Computed values

a shorted capacitor of polar (Pca21) Hf0.5Zr0.5O2 (001) between N-ended VN(111) electrodes, 8 cation planes thick, ordered alloy, rock-salt VN strained to fit the film, abrupt single-domain model, polarization counted from cubic fluorite
functional: LDA on r²SCAN+rVV10 geometries
remark: the same calculation in HSE06 missed its lab check; an electrode reconstructed; sensitive to spin
E$_{C}$ − E$_{F}$ at the interface that the polarisation points towards: 2.91 eV
hole barrier height for polarization directed toward the interface: 1.14 eV

short-circuited W(110)/HfO$_{2}$(001)/W(110) capacitor with a polar Pca2_1 film, N = 8 cation planes, bcc W electrodes strained to the film lattice, abrupt monodomain model, P from the cubic (Fm-3m) fluorite reference, top interface modified by −1/2 O and +1/2 N per outermost cation, P toward the top interface
functional: LDA on r²SCAN+rVV10 geometries
remark: the same calculation in HSE06 missed its lab check
Schottky barrier for electrons Φ$_{Bn}$ (P away from the contact): 1.38 eV
E$_{C}$ − E$_{F}$ at the interface that the polarisation points towards: 1.11 eV
hole barrier height for polarization directed away from the interface: 2.90 eV
hole barrier height for polarization directed toward the interface: 3.18 eV

short-circuited W(110)/Hf$_{0.5}$Zr$_{0.5}$O$_{2}$(001)/W(110) capacitor with a polar Pca2_1 film, 8 cation planes, ordered alloy, bcc W strained to fit the film, single-domain abrupt model, P vs cubic fluorite, top-interface electrode layer of Ta instead of W, P↓ away from the top
functional: PBEsol with a finer k-mesh on r²SCAN+rVV10 geometries
remark: the same calculation in HSE06 missed its lab check
Schottky barrier for electrons Φ$_{Bn}$ (P away from the contact): 1.15 eV
E$_{C}$ − E$_{F}$ at the interface that the polarisation points towards: 1.76 eV
hole barrier height for polarization directed away from the interface: 2.90 eV
hole barrier height for polarization directed toward the interface: 2.30 eV

short-circuited RuO$_{2}$(101)/P4mm-PbZr$_{0.5}$Ti$_{0.5}$O$_{3}$(001)/RuO$_{2}$(101) heterostructure with O-terminated RuO$_{2}$ at both interfaces, 11 cation planes thick, ending in (Zr,Ti)O2, ordered alloy, rutile RuO2 strained to fit the film, abrupt single-domain model
functional: r²SCAN+rVV10
remark: the same calculation in HSE06 missed its lab check; the electrode is strained by up to 5.5%; an electrode reconstructed; sensitive to spin
Schottky barrier for electrons Φ$_{Bn}$ (P away from the contact): 2.35 eV
E$_{C}$ − E$_{F}$ at the interface that the polarisation points towards: 1.17 eV
hole barrier height for polarization directed away from the interface: 0.49 eV
hole barrier height for polarization directed toward the interface: 1.67 eV

ferroelectric o-phase (Pca21) Hf$_{0.5}$Zr$_{0.5}$O$_{2}$ (001) layer between two grounded Ti-terminated TiN (111) contacts, 8 cation planes thick, ordered alloy, rock-salt TiN strained to fit the film, abrupt single-domain model, polarization counted from cubic fluorite, with Zr in place of all the outermost cations at its top interface, polarized away from the top interface
functional: r²SCAN+rVV10
remark: the same calculation in HSE06 missed its lab check; the film became distorted at an interface
Schottky barrier for electrons Φ$_{Bn}$ (P away from the contact): 0.98 eV
E$_{C}$ − E$_{F}$ at the interface that the polarisation points towards: 0.39 eV
hole barrier height for polarization directed away from the interface: 3.60 eV
hole barrier height for polarization directed toward the interface: 4.19 eV

short-circuited Cu(110)/Hf$_{0.5}$Zr$_{0.5}$O$_{2}$(001)/Cu(110) capacitor with a polar Pca2_1 film, 8-cation-plane slab with ordered cations, fcc Cu epitaxially strained to the slab, atomically abrupt contacts, no domain walls, zero of polarization at cubic fluorite
functional: PBEsol on r²SCAN+rVV10 geometries
remark: the same calculation in HSE06 missed its lab check
E$_{C}$ − E$_{F}$ at the interface that the polarisation points towards: 1.98 eV
hole barrier height for polarization directed toward the interface: 2.05 eV

short-circuited W(110)/ZrO$_{2}$(001)/W(110) capacitor with a polar Pca2_1 film, 8 cation planes thick, bcc W strained to fit the film, abrupt single-domain model, polarization counted from cubic fluorite, with 1/2 N added for each outermost cation at its top interface, polarized away from the top interface
functional: LDA on r²SCAN+rVV10 geometries
remark: the same calculation in HSE06 missed its lab check
Schottky barrier for electrons Φ$_{Bn}$ (P away from the contact): 1.19 eV
E$_{C}$ − E$_{F}$ at the interface that the polarisation points towards: 1.56 eV
hole barrier height for polarization directed away from the interface: 2.62 eV
hole barrier height for polarization directed toward the interface: 2.26 eV

short-circuited Mo(110)/Hf$_{0.5}$Zr$_{0.5}$O$_{2}$(001)/Mo(110) capacitor with a polar Pca2_1 film, 8 cation layers thick, ordered cation sublattice, bcc Mo matched to the film's in-plane cell, single-domain model with abrupt interfaces, polarization taken relative to cubic fluorite, Nb-substituted first electrode plane at the top interface, polarization pointing toward that interface
functional: PBEsol with a finer k-mesh on r²SCAN+rVV10 geometries
remark: the same calculation in HSE06 missed its lab check
Schottky barrier for electrons Φ$_{Bn}$ (P away from the contact): 1.34 eV
E$_{C}$ − E$_{F}$ at the interface that the polarisation points towards: 1.00 eV
hole barrier height for polarization directed away from the interface: 2.71 eV
hole barrier height for polarization directed toward the interface: 3.05 eV

short-circuited Ru(0001)/HfO$_{2}$(111)/Ru(0001) capacitor with a polar Pca2_1 film, 6 cation planes thick, hcp Ru strained to fit the film, abrupt single-domain model, polarization counted from cubic fluorite, with 1/2 O added for each outermost cation at its top interface, polarized away from the top interface
functional: PBEsol with a finer k-mesh on r²SCAN+rVV10 geometries
remark: the same calculation in HSE06 missed its lab check
Schottky barrier for electrons Φ$_{Bn}$ (P away from the contact): 2.32 eV
E$_{C}$ − E$_{F}$ at the interface that the polarisation points towards: 2.03 eV
hole barrier height for polarization directed away from the interface: 2.02 eV
hole barrier height for polarization directed toward the interface: 2.31 eV

polar o-phase (Pca21) Hf$_{0.5}$Zr$_{0.5}$O$_{2}$ (111) layer between two grounded Ir (111) contacts, 6 cation planes thick, ordered alloy, fcc Ir strained to fit the film, abrupt single-domain model, polarization counted from cubic fluorite, with 1/2 O removed and 1/2 N added for each outermost cation at its top interface, polarized toward the top interface
functional: PBEsol with a finer k-mesh on r²SCAN+rVV10 geometries
remark: the same calculation in HSE06 missed its lab check
Schottky barrier for electrons Φ$_{Bn}$ (P away from the contact): 1.80 eV
E$_{C}$ − E$_{F}$ at the interface that the polarisation points towards: 1.49 eV
hole barrier height for polarization directed away from the interface: 2.21 eV
hole barrier height for polarization directed toward the interface: 2.52 eV

a shorted capacitor of polar (Pca21) Hf0.5Zr0.5O2 (001) between Si-ended CoSi2(001) electrodes, 8 cation planes thick, ordered alloy, fluorite-type CoSi2 strained to fit the film, abrupt single-domain model, polarization counted from cubic fluorite, with 1/2 O removed and 1/2 N added for each outermost cation at its top interface, polarized toward the top interface
functional: RPBE on r²SCAN+rVV10 geometries
remark: the same calculation in HSE06 missed its lab check; the electrode is strained by up to 5.1%
Schottky barrier for electrons Φ$_{Bn}$ (P away from the contact): 1.42 eV
E$_{C}$ − E$_{F}$ at the interface that the polarisation points towards: 1.85 eV
hole barrier height for polarization directed away from the interface: 2.71 eV
hole barrier height for polarization directed toward the interface: 2.29 eV

wurtzite-phase ZnO(0001) film with top and bottom CoAl(110) electrodes shorted together, 8 cation planes thick, CsCl-type CoAl strained to fit the film, single domain
functional: LDA on r²SCAN+rVV10 geometries
remark: the same calculation in HSE06 missed its lab check; an interface reacted; carriers spilled into the film in r2SCAN+rVV10, so barriers and fields reflect a pinned band edge, not the interface
Schottky barrier for electrons Φ$_{Bn}$ (P away from the contact): -1.00 eV
E$_{C}$ − E$_{F}$ at the interface that the polarisation points towards: -0.05 eV
hole barrier height for polarization directed away from the interface: 1.75 eV
hole barrier height for polarization directed toward the interface: 0.80 eV

capacitor at V = 0 (film: wurtzite Al$_{0.67}$Sc$_{0.33}$N (0001), both electrodes: TiN (111) with Ti termination), thickness 8 cation planes, minority-cation zigzag chains, B1 TiN at the film's in-plane lattice, abrupt single-domain model, top electrode's interfacial metal atoms all swapped for Ta, P pointing down, away from the top interface
functional: RPBE on r²SCAN+rVV10 geometries
remark: the same calculation in HSE06 missed its lab check; the electrode is strained by up to 5.6%; an electrode reconstructed
Schottky barrier for electrons Φ$_{Bn}$ (P away from the contact): 0.60 eV
E$_{C}$ − E$_{F}$ at the interface that the polarisation points towards: 1.56 eV
hole barrier height for polarization directed away from the interface: 2.44 eV
hole barrier height for polarization directed toward the interface: 1.49 eV

(0001)-oriented wurtzite AlN between shorted (111)-oriented platinum electrodes, 8 cation planes thick, fcc Pt strained to fit the film, abrupt single-domain model, with 1 N added for each outermost cation at its top interface, polarized toward the top interface
functional: r²SCAN+rVV10
remark: the same calculation in HSE06 missed its lab check; an electrode reconstructed
Schottky barrier for electrons Φ$_{Bn}$ (P away from the contact): 3.43 eV
E$_{C}$ − E$_{F}$ at the interface that the polarisation points towards: 2.29 eV
hole barrier height for polarization directed away from the interface: 1.47 eV
hole barrier height for polarization directed toward the interface: 2.60 eV

short-circuited IrAl/KNbO$_{3}$/IrAl (001) heterostructure with Ir-terminated IrAl and with KNbO$_{3}$ in the tetragonal P4mm phase, 16 cation planes, NbO$_{2}$/KO terminated (bottom/top), CsCl-type IrAl electrodes strained to the film, abrupt monodomain model, P pointing toward the top interface
functional: TASK on r²SCAN+rVV10 geometries
remark: the same calculation in HSE06 missed its lab check; the electrode is strained by up to 6.1%; sensitive to the k-mesh; carriers spilled into the film in r2SCAN+rVV10, so barriers and fields reflect a pinned band edge, not the interface
Schottky barrier for electrons Φ$_{Bn}$ (P away from the contact): 0.26 eV
E$_{C}$ − E$_{F}$ at the interface that the polarisation points towards: -0.32 eV
hole barrier height for polarization directed away from the interface: 2.18 eV
hole barrier height for polarization directed toward the interface: 2.76 eV

ferroelectric o-phase (Pca21) Hf$_{0.5}$Zr$_{0.5}$O$_{2}$ (001) layer between two grounded N-terminated ZrN (111) contacts, thickness: 8 cation planes, alloy: ordered, electrodes: ZrN (B1) strained to the film, model: abrupt single-domain, P reference: cubic fluorite
functional: r²SCAN+rVV10
remark: the same calculation in HSE06 missed its lab check; the electrode is strained by up to 6.7%; an electrode reconstructed
Schottky barrier for electrons Φ$_{Bn}$ (P away from the contact): 0.68 eV
E$_{C}$ − E$_{F}$ at the interface that the polarisation points towards: 1.17 eV
hole barrier height for polarization directed away from the interface: 3.96 eV
hole barrier height for polarization directed toward the interface: 3.47 eV

capacitor at V = 0 (film: wurtzite Al$_{0.86}$B$_{0.14}$N (0001), both electrodes: NbN (111) with N termination), rock-salt NbN contacts strained to fit a film 8 cation layers thick, ordered alloy with the less common cation in zigzag chains, single polarization domain
functional: r²SCAN+rVV10
remark: the same calculation in HSE06 missed its lab check; an electrode reconstructed; an interface reacted
Schottky barrier for electrons Φ$_{Bn}$ (P away from the contact): 3.45 eV
E$_{C}$ − E$_{F}$ at the interface that the polarisation points towards: 2.50 eV
hole barrier height for polarization directed away from the interface: 1.22 eV
hole barrier height for polarization directed toward the interface: 2.17 eV

a shorted capacitor of wurtzite Zn0.67Mg0.33O (0001) between Hf-ended HfN(111) electrodes, 8 cation planes thick, ordered alloy with zigzag chains of the rarer cation, rock-salt HfN strained to fit the film, single domain
functional: r²SCAN+rVV10
remark: the same calculation in HSE06 missed its lab check; an interface reacted; carriers spilled into the film in r2SCAN+rVV10, so barriers and fields reflect a pinned band edge, not the interface
Schottky barrier for electrons Φ$_{Bn}$ (P away from the contact): -0.14 eV
E$_{C}$ − E$_{F}$ at the interface that the polarisation points towards: -1.02 eV
hole barrier height for polarization directed away from the interface: 2.29 eV
hole barrier height for polarization directed toward the interface: 3.18 eV

a shorted capacitor of polar (Pca21) ZrO2 (001) between Mo-ended MoN(0001) electrodes, 8 cation planes thick, NiAs-type MoN strained to fit the film, abrupt single-domain model, polarization counted from cubic fluorite
functional: r²SCAN+rVV10
remark: the same calculation in HSE06 missed its lab check; the electrode is strained by up to 7.6%
Schottky barrier for electrons Φ$_{Bn}$ (P away from the contact): 1.12 eV
E$_{C}$ − E$_{F}$ at the interface that the polarisation points towards: 2.04 eV
hole barrier height for polarization directed away from the interface: 3.29 eV
hole barrier height for polarization directed toward the interface: 2.37 eV

short-circuited Al/PbTiO$_{3}$/Al heterostructure (tetragonal P4mm film, all layers (001)-oriented), 16 cation planes thick, ending in TiO$_{2}$ below and PbO above, fcc Al strained to fit the film, abrupt single-domain model, polarized toward the top interface
functional: HSE06 band edges on the r²SCAN+rVV10 line-up
remark: this method missed its lab check; carriers spilled into the film in r2SCAN+rVV10, so barriers and fields reflect a pinned band edge, not the interface
Schottky barrier for electrons Φ$_{Bn}$ (P away from the contact): 0.28 eV
E$_{C}$ − E$_{F}$ at the interface that the polarisation points towards: 0.81 eV
hole barrier height for polarization directed away from the interface: 2.68 eV
hole barrier height for polarization directed toward the interface: 2.15 eV

a shorted capacitor of tetragonal (P4mm) PbZr0.5Ti0.5O3 (001) between Ir-ended IrAl(001) electrodes, 17 cation planes thick, ending in (Zr,Ti)O2, ordered alloy, CsCl-type IrAl strained to fit the film, abrupt single-domain model
functional: PBEsol with a finer k-mesh on r²SCAN+rVV10 geometries
remark: the same calculation in HSE06 missed its lab check; the electrode is strained by up to 5.7%; sensitive to the k-mesh; carriers spilled into the film in r2SCAN+rVV10, so barriers and fields reflect a pinned band edge, not the interface
Schottky barrier for electrons Φ$_{Bn}$ (P away from the contact): 1.06 eV
E$_{C}$ − E$_{F}$ at the interface that the polarisation points towards: -0.22 eV
hole barrier height for polarization directed away from the interface: 1.36 eV
hole barrier height for polarization directed toward the interface: 2.63 eV

short-circuited Cr/BaTiO$_{3}$/Cr heterostructure (tetragonal P4mm film, all layers (001)-oriented), 17 cation planes thick, ending in BaO, bcc Cr strained to fit the film, started as one domain, polarity named as it started
functional: PBEsol with a finer k-mesh on r²SCAN+rVV10 geometries
remark: the same calculation in HSE06 missed its lab check; the film split into two opposed domains, so its polarization and field are only means; carriers spilled into the film in r2SCAN+rVV10, so barriers and fields reflect a pinned band edge, not the interface; rough, as the potential in the film isn't linear
Schottky barrier for electrons Φ$_{Bn}$ (P away from the contact): -0.46 eV
E$_{C}$ − E$_{F}$ at the interface that the polarisation points towards: -0.48 eV
hole barrier height for polarization directed away from the interface: 2.21 eV
hole barrier height for polarization directed toward the interface: 2.23 eV

a shorted capacitor of polar (Pca21) Hf0.5Zr0.5O2 (001) between O-ended IrO2(100) electrodes, 10 cation planes thick, ordered alloy, rutile IrO2 strained to fit the film, abrupt single-domain model, polarization counted from cubic fluorite
functional: TASK on r²SCAN+rVV10 geometries
remark: the same calculation in HSE06 missed its lab check; the film became distorted at an interface
Schottky barrier for electrons Φ$_{Bn}$ (P away from the contact): 4.27 eV
E$_{C}$ − E$_{F}$ at the interface that the polarisation points towards: 2.06 eV
hole barrier height for polarization directed away from the interface: 1.05 eV
hole barrier height for polarization directed toward the interface: 3.25 eV

a shorted capacitor of polar (Pca21) ZrO2 (001) between Ti(0001) electrodes, 8 cation planes thick, hcp Ti strained to fit the film, abrupt single-domain model, polarization counted from cubic fluorite
functional: spin-polarized r²SCAN+rVV10 on geometries relaxed without spin
remark: the same calculation in HSE06 missed its lab check; the film became distorted at an interface
Schottky barrier for electrons Φ$_{Bn}$ (P away from the contact): 0.76 eV
E$_{C}$ − E$_{F}$ at the interface that the polarisation points towards: 0.45 eV

a shorted capacitor of polar (Pca21) Hf0.5Zr0.5O2 (001) between Hf(0001) electrodes, 8 cation planes thick, ordered alloy, hcp Hf strained to fit the film, abrupt single-domain model, polarization counted from cubic fluorite
functional: PBEsol on r²SCAN+rVV10 geometries
remark: the same calculation in HSE06 missed its lab check; the electrode is strained by up to 5.1%
E$_{C}$ − E$_{F}$ at the interface that the polarisation points towards: 1.29 eV

ferroelectric o-phase (Pca21) HfO$_{2}$ (001) layer between two grounded Ti-terminated TiN (111) contacts, 8 cation planes thick, rock-salt TiN strained to fit the film, abrupt single-domain model, polarization counted from cubic fluorite, with 1/2 F added for each outermost cation at its top interface, polarized toward the top interface
functional: TASK on r²SCAN+rVV10 geometries
remark: the same calculation in HSE06 missed its lab check
Schottky barrier for electrons Φ$_{Bn}$ (P away from the contact): 1.44 eV
E$_{C}$ − E$_{F}$ at the interface that the polarisation points towards: 1.08 eV
hole barrier height for polarization directed away from the interface: 4.38 eV
hole barrier height for polarization directed toward the interface: 4.74 eV

polar o-phase (Pca21) Hf$_{0.5}$Zr$_{0.5}$O$_{2}$ (111) layer between two grounded Pt (111) contacts, 6 cation planes thick, ordered alloy, fcc Pt strained to fit the film, abrupt single-domain model, polarization counted from cubic fluorite, with 1 O removed for each outermost cation at its top interface, polarized toward the top interface
functional: PBEsol on r²SCAN+rVV10 geometries
remark: the same calculation in HSE06 missed its lab check; an electrode reconstructed; the film became polar in the plane at an interface
Schottky barrier for electrons Φ$_{Bn}$ (P away from the contact): 1.90 eV
E$_{C}$ − E$_{F}$ at the interface that the polarisation points towards: 1.03 eV
hole barrier height for polarization directed away from the interface: 2.08 eV
hole barrier height for polarization directed toward the interface: 2.95 eV

shorted capacitor of monoclinic (P21/c) Hf0.5Zr0.5O2 (001) between RuAl(110) electrodes, 8 cation planes thick, ordered alloy, clamped to the polar phase's lattice, twofold axis a along the polar phase's long axis, CsCl-type RuAl strained to fit the film, abrupt single-domain model
functional: LDA on r²SCAN+rVV10 geometries
remark: the same calculation in HSE06 missed its lab check
average electron Schottky barrier of the top and bottom interfaces: 0.99 eV
p-type SBH (average of both contacts): 2.76 eV

ferroelectric o-phase (Pca21) ZrO$_{2}$ (001) layer between two grounded N-terminated VN (111) contacts, d = 8 cation planes, B1-phase VN strained to be commensurate with the film, one domain, abrupt junctions, P referred to the cubic fluorite parent phase
functional: r²SCAN+rVV10
remark: the same calculation in HSE06 missed its lab check; the electrode is strained by up to 5.0%; an electrode reconstructed
E$_{C}$ − E$_{F}$ at the interface that the polarisation points towards: 2.80 eV
hole barrier height for polarization directed toward the interface: 1.65 eV

short-circuited Fe/KNbO$_{3}$/Fe heterostructure (tetragonal P4mm film, all layers (001)-oriented), single-domain KO-terminated slab, 17 cation layers thick, bcc Fe constrained to the slab's in-plane lattice, abrupt contacts
functional: LDA on r²SCAN+rVV10 geometries
remark: the same calculation in HSE06 missed its lab check; sensitive to the k-mesh; carriers spilled into the film in r2SCAN+rVV10, so barriers and fields reflect a pinned band edge, not the interface
Schottky barrier for electrons Φ$_{Bn}$ (P away from the contact): 0.20 eV
E$_{C}$ − E$_{F}$ at the interface that the polarisation points towards: -0.45 eV
hole barrier height for polarization directed away from the interface: 1.32 eV
hole barrier height for polarization directed toward the interface: 1.97 eV

ferroelectric o-phase (Pca21) Hf$_{0.5}$Zr$_{0.5}$O$_{2}$ (001) layer between two grounded O-terminated RuO$_{2}$ (100) contacts, 8 cation planes thick, ordered alloy, rutile RuO2 strained to fit the film, abrupt single-domain model, polarization counted from cubic fluorite, with 1 O removed for each outermost cation at its top interface, polarized toward the top interface
functional: PBEsol on r²SCAN+rVV10 geometries
remark: the same calculation in HSE06 missed its lab check; an electrode reconstructed
Schottky barrier for electrons Φ$_{Bn}$ (P away from the contact): 3.05 eV
E$_{C}$ − E$_{F}$ at the interface that the polarisation points towards: 2.04 eV
hole barrier height for polarization directed away from the interface: 1.01 eV
hole barrier height for polarization directed toward the interface: 2.01 eV

short-circuited Mo(110)/ZrO$_{2}$(001)/Mo(110) capacitor with a polar Pca2_1 film, 8 cation monolayers, bcc molybdenum epitaxially strained to the film, atomically sharp interfaces, single domain, P measured from cubic fluorite
functional: PBEsol on r²SCAN+rVV10 geometries
remark: the same calculation in HSE06 missed its lab check
E$_{C}$ − E$_{F}$ at the interface that the polarisation points towards: 1.17 eV